ωB97X-D3(BJ) gives gaseous Mg(tBu)2⁻ (doublet, anion of: bis(tert-butyl)magnesium) a net Hirshfeld charge on the Mg atom of 0.11 e, a Hirshfeld charge on each tert-butyl ligand of -0.55 e, a net Hirshfeld spin population at the Mg site of 0.73 and a Hirshfeld spin population on each tert-butyl ligand of 0.14.